## SrCa₂SnO (P4/mmm, #123)
r2SCAN meta-GGA results
G-modulus: 46.1 GPa
Young's modulus: 109 GPa

## EuSi₂ (europium disilicide) (P6/mmm, #191)
r2SCAN meta-GGA results
calculated band gap Eg: 0.00 eV

## FrAs₄O₆Cl (P6/mmm, #191)
r2SCAN+rVV10 results
net magnetization: 0.00 μB/atom

## NaMn₄O₅ (Cm, #8)
r2SCAN+U results
mass density: 4.99 g cm⁻³